[LDA] Cd3ZnSe3S (Pm): calculated energy gap = 0.6 eV
[MACE-MPA-0 (machine-learned potential)] Mn3Pd3Si2Ge (P-6): K_0 = 128 GPa